barium tungsten molybdenum oxide Ba24W7MoO48 in Fm-3m, no. 225; HSE06 hybrid DFT; calculated bandgap 3.92 eV
Sr16Ge16O47S in I4/mmm, no. 139; r2SCANh; calculated bandgap 1.18 eV